gaseous NMe⁺, doublet, rearranged, cation of: methylnitrogen
functional: ωB97X-D3(BJ)
N–C distance: 1.227 Å